Calculated properties

rhombohedral germanium telluride, ruthenium interstitial (Ru_i) / r2SCAN+rVV10 with HSE06 band edges (remark: a lower state may be missing; a charge may not be stable; a further charge may be stable; this method missed its lab check) / lower limit of the stable charge states -2 e